Calculated properties

initially bare Si0.5Ge0.5(100), with buckled dimers (p(2×2)), after adsorbing 6.5 Br per nm², 1.23 nm² cell | r2SCAN+rVV10 (remark: from a provisional projection; one random arrangement of the alloy) | mean ICOHP of the intact back bonds to Ge, Si before the modification (surface Si bonded to 1 Br of the added atoms) -5.56 eV | mean ICOHP of the intact back bonds to Ge, Si after the modification (surface Si bonded to 1 Br of the added atoms) -5.25 eV